Task: estimate the r2SCAN+rVV10 result for USe2Br2 [P-1].
Answer: E(VB) − E(VB−1) in the spin channel of the valence-band maximum 0.00 eV

Task: estimate the DFT (r2SCAN) result for orthorhombic Ga5 Mn1 Ru6 [Cmmm].
Answer: incompressibility 224 GPa

Task: estimate the DFT (r2SCAN) result for hexagonal As1 C2 Hf4 Zn1 [P-6m2].
Answer: imaginary part of the interband dielectric function at 3 eV 12 and imaginary part of the interband dielectric function at 5 eV 9.0

Task: estimate the hybrid DFT (HSE06) result for orthorhombic Mg1 O4 Te1 [Pnc2].
Answer: calculated smallest direct gap 3.33 eV, calculated E_g (with SOC) 3.34 eV and calculated SOC-corrected minimum direct gap 3.34 eV

Q: What does DFT (r2SCAN) give for orthorhombic Ca1 Ga2 O4 [Pna21]?
A: The average QTAIM atomic volume of Ca is 12.3 Å³, the average QTAIM atomic volume of Ga is 8.7 Å³ and the average QTAIM atomic volume of O is 15.3 Å³.

Task: estimate the DFT (r2SCAN) result for NiCuAu6 [I4/mmm] (remark: metallic, and in good metals electrons carry most of the heat).
Answer: K/G 6.65, speed of sound (longitudinal) 3.34 km/s, S-wave velocity V_S 1.18 km/s, average speed of sound 1.34 km/s, T_D 159 K and minimum lattice thermal conductivity 0.50 W m-1 K-1

Task: estimate the DFT (r2SCAN) result for monoclinic Ba2 Bi1 Nb1 O6 [C2/m].
Answer: K/G 3.08, speed of sound (longitudinal) 5.20 km/s, S-wave velocity V_S 2.48 km/s, average speed of sound 2.78 km/s, T_D 331 K and minimum lattice thermal conductivity 0.90 W m-1 K-1

Q: What does DFT (r2SCAN) give for monoclinic C2 Cu1 N7 Sr6 [P21/c]?
A: The formation energy from the elements is -0.9 eV per atom.